Simulation summary

We ran r²SCAN+rVV10 on a tetragonal terbium vanadate (110)/monoclinic barium orthotitanate (010) junction and found that its work of separation is 0.899 J/m², its shortest distance across is 2.14 Å and its interface dipole is 1.50 eV.
When a cubic gadolinium oxide (110)/tetragonal BST50(100) [perovskite (110)] junction is calculated with r²SCAN+rVV10, the work of separation is 1.31 J/m², the shortest distance across is 2.23 Å and the interface dipole is -1.18 eV.
We ran r²SCAN+rVV10 on a trigonal neodymium oxide (01-11)/cubic silicon(111) junction, lattice match 2 and found that its work of separation is 2.35 J/m², its shortest distance across is 1.69 Å and its interface dipole is -2.05 eV.
We ran r²SCAN+rVV10 on a cubic gallium phosphide (100)/tetragonal Bi2OS2(001) junction and found that its work of separation is 1.13 J/m², its shortest distance across is 2.15 Å and its interface dipole is 1.41 eV.
When a rhombohedral cesium dichloroiodide (0001)/hexagonal molybdenum diselenide (0001) junction is calculated with r²SCAN+rVV10, the work of separation is 0.171 J/m², the shortest distance across is 3.27 Å and the interface dipole is 0.126 eV.
When Al3Sc(111) on Ta-ended Ta2AlC(0001) (211 MAX structure) is calculated with r²SCAN+rVV10, the work of separation is 3.99 J/m², the work of adhesion (at most twice the metal's surface energy) is 3.00 J/m², the contact angle is 0 degrees and the spacing is 2.36 Å.
When a cubic zirconium nitride (100)/monoclinic lutetium pyrosilicate (010) junction, lattice match 2 is calculated with r²SCAN+rVV10 (remark: this method failed a lab check: work of separation), the work of separation is 1.60 J/m².
We ran r²SCAN+rVV10 on a tetragonal titanium aluminide (101)/hexagonal LaGa2(0001) junction and found that its work of separation is 2.71 J/m², its shortest distance across is 2.52 Å and its contact potential is 0.108 eV.
We ran r²SCAN+rVV10 on a rhombohedral copper indium oxide (01-12)/tetragonal magnesium hydride (110) junction and found that its work of separation is 0.948 J/m², its shortest distance across is 1.86 Å and its interface dipole is 0.0537 eV.
We ran r²SCAN+rVV10 on an orthorhombic lanthanum gallate (100)/cubic gallium arsenide (110) junction and found that its work of separation is 1.46 J/m², its shortest distance across is 1.96 Å and its interface dipole is -1.77 eV.
When a tetragonal magnesium antimonate (001)/tetragonal barium orthostannate (001) junction, lattice match 2 is calculated with r²SCAN+rVV10, the work of separation is 1.20 J/m², the shortest distance across is 1.92 Å and the interface dipole is 3.36 eV.
When a cubic gold(111)/tetragonal hafnium oxide (100) junction, lattice match 4 is calculated with r²SCAN+rVV10 (remark: this method failed a lab check: work of separation), the work of separation is 0.987 J/m².